First-principles data

r2SCAN run on ZrFeGe₂ in No. 55 finished: volume = 16 Å³ per atom